Na2Ca3PbO6 (#12) by DFT (r2SCAN) => distance to the next valence band 0.00 eV
AgHfO(AsO4) (#15) by DFT (r2SCAN) => distance to the next valence band 0.07 eV
CdMoTeO6 (#113) by r2SCAN+rVV10 => distance to the next valence band 0.00 eV
MgTaVO6 (#102) by DFT (r2SCAN) => distance to the next valence band 0.21 eV
LiTlPb2Br6 (R3) by r2SCAN+rVV10 => distance to the next valence band 0.29 eV
FeSe2 (#205) by DFT (r2SCAN) => distance to the next valence band 0.00 eV
C6H2KN3O7 (#11) by r2SCAN+rVV10 => distance to the next valence band 0.00 eV
Ba2ErSbO6 (#225) by DFT (r2SCAN) => distance to the next valence band 0.00 eV
SrGaSbO5 (#15) by DFT (r2SCAN) => distance to the next valence band 0.20 eV
K3PrTb2Te6 (#12) by r2SCAN+rVV10 => distance to the next valence band 0.00 eV
Ba3CeSe7 (Imm2) by r2SCAN+rVV10 => distance to the next valence band 0.02 eV
SrAsO3 (#8) by DFT (r2SCAN) => distance to the next valence band 1.30 eV
Fr2LiAs (#63) by r2SCAN+rVV10 => distance to the next valence band 0.00 eV
Rb2UOS3 (#71) by r2SCAN+rVV10 => distance to the next valence band 0.51 eV
Zn2V2O7 (#2) by DFT (r2SCAN) => distance to the next valence band 0.22 eV
HgHfF6 (#148) by DFT (r2SCAN) => distance to the next valence band 0.00 eV
TeSe2 (#4) by r2SCAN+rVV10 => distance to the next valence band 0.00 eV
CaAcBiTe (#160) by r2SCAN+rVV10 => distance to the next valence band 0.00 eV
C18H24K2O8S2 (#2) by r2SCAN+rVV10 => distance to the next valence band 0.19 eV
C16H17ClO (#2) by r2SCAN+rVV10 => distance to the next valence band 0.01 eV
Rb2CuCl3 (#62) by r2SCAN+rVV10 => distance to the next valence band 0.00 eV
C11H12NO5P (P21) by r2SCAN+rVV10 => distance to the next valence band 0.00 eV
NaAs (#14) by DFT (r2SCAN) => distance to the next valence band 0.10 eV
La3Y13O24 (C2) by DFT (r2SCAN) => distance to the next valence band 0.07 eV